We ran scalar-relativistic Hartree-Fock on an isolated pair of neutral Hf and Tl atoms (lowest electronic state found, relative to the separate atoms) (remark: not checked against measurements) and found that its potential energy of interaction with the atoms 1 Å apart is 328.9 eV and its potential energy of interaction with the atoms 1.1 Å apart is 210.4 eV.
When a neutral Os atom interacting with a neutral Tl atom in vacuum (zero of energy at infinitely separated atoms, lowest electronic state obtained) is calculated with scalar-relativistic PBE0 (remark: not checked against measurements), the potential energy of interaction with the atoms 0.45 Å apart is 8059.4 eV, the potential energy of interaction with the atoms 0.5 Å apart is 5588.0 eV, the potential energy of interaction with the atoms 0.6 Å apart is 2890.5 eV, the potential energy of interaction with the atoms 0.7 Å apart is 1612.3 eV, the potential energy of interaction with the atoms 0.8 Å apart is 939.0 eV and the potential energy of interaction with the atoms 0.9 Å apart is 565.5 eV.
When a neutral Re atom interacting with a neutral Tl atom in vacuum (zero of energy at infinitely separated atoms, lowest electronic state obtained) is calculated with scalar-relativistic CCSD(T) (remark: not checked against measurements; lacks spin-orbit coupling, which matters here), the potential energy of interaction with the atoms 2 Å apart is 5.019 eV and the potential energy of interaction with the atoms 2.4 Å apart is 0.106 eV.
We ran scalar-relativistic ωB97M-V on a neutral La atom interacting with a neutral Re atom in vacuum (zero of energy at infinitely separated atoms, lowest electronic state obtained) (remark: not checked against measurements) and found that its potential energy of interaction with the atoms 0.9 Å apart is 504.0 eV and its potential energy of interaction with the atoms 1 Å apart is 312.5 eV.
When an isolated pair of neutral La and Pb atoms (lowest electronic state found, relative to the separate atoms) is calculated with scalar-relativistic PBE0 (remark: not checked against measurements), the potential energy of interaction with the atoms 0.9 Å apart is 600.4 eV, the potential energy of interaction with the atoms 1 Å apart is 382.2 eV and the potential energy of interaction with the atoms 1.1 Å apart is 248.3 eV.